Computed values

[PBE] CoCu3Sn4 in P-3m1 (remark: doubtful: it includes the strain energy of another functional's geometry): ΔE_f = 0.0 eV per atom
[PBEsol] Li2CS3 in C2/c: ΔE_f = -0.5 eV per atom